AM05 predicts that ZnCd6Se7 (R3m, rhombohedral) (remark: doubtful: it includes the strain energy of another functional's geometry) has a ΔHf of -0.58 eV/atom.